Simulation summary

Nb (space group Im-3m) by GGA-PBE -> electronic density of states near the Fermi level (within about 0.4 eV) 1.405 states/eV per atom
Sn2GeSe6 (space group C2/m), isolated sheet, thickness 1 layer by HSE06+D3(BJ) -> electron affinity 5.3 eV